1. TmHF2 [Pnma]: DFT (r2SCAN) elastic shear modulus 45.5 GPa, Young's modulus E 117 GPa
2. Ag1 Bi1 O6 Ti2 [R3, no. 146]: optB86b-vdW formation energy -2.3 eV per atom
3. Pt2Mo-type MoNi2 [Immm, no. 71]: DFT (r2SCAN) mean atomic volume 12 Å3/atom
4. B2 C1 Ti2 [R-3m, no. 166]: DFT (r2SCAN) electron-phonon resistivity at 300 K 7 μΩ cm
5. CoGa2O4 [Fd-3m]: DFT (r2SCAN) theoretical density 6.01 g/cc, decomposition energy ΔEd (compound minus competing phases) -9 meV per atom, E_coh 4.95 eV per atom
6. TiGe2O6 [P42/mnm], temperature: 300, grain: 20, mass of: Ge, mass: 47.9: Boltzmann equation in the hybrid HSE06, with Ge's mass set to 47.9 direction-averaged κL (20 nm grains, 300 K, HSE06 phonon BTE, one element's mass modified) 8.06 W/mK
7. Al2 Co1 Hf1 [Cmcm, no. 63]: DFT (r2SCAN) elastic shear modulus 83 GPa, Young's modulus E 210 GPa
8. As2 Ir1 Si4 [Cm, no. 8]: DFT (r2SCAN) theoretical density 5.88 g/cc, E_coh 4.68 eV per atom, DOS(EF) 0.51 per eV per atom